First-principles data

Crystal & Space group & Case & Functional & Nucleus-to-nucleus film thickness excluding hydrogen atoms [Å] & Smallest separation between two non-hydrogen atoms [Å] \\
\hline
Ge$_5$Si(001) slab & C2/m, monoclinic & 10.2 Å film, hydrogen-capped & HSE06 & 8.870 & 2.401 \\
SnGe(10-10) slab & P6$_3$mc, hexagonal & 7.5 Å film, hydrogen-capped & r²SCAN & 6.131 & 2.632 \\